Calculated properties

HfO2 (orthorhombic, Pca21, polar) with 3.12% of the anions replaced by N and 3.12% by H (stress-free, Hf32O60N2H2 cell) was studied in r2SCAN+rVV10, where its mean Born charge of hafnium equals 5.16 e, its mean Born charge of oxygen equals -2.61 e, its mean Born charge of nitrogen equals -3.19 e and its mean Born charge of hydrogen equals -1.04 e.
The reaction Se-Se + H2O → Se-OH + H-Se of one molecule with one Se-Se bond in amorphous As2Se3 (at one 2.36 Å bond picked for a low product, with the attacked Se bonded to 1 Se and 1 As, and the leaving Se to 1 Se and 1 As at an angle of 108° to the bond) was studied in rev-vdW-DF2 on r2SCAN+rVV10 geometries (remark: the same calculation in r2SCAN+rVV10 missed its lab check on reaction energies; a learned potential made the glass), where its overall reaction energy from the free gas molecule and guest-free glass to the product (negative if downhill) equals 0.87 eV.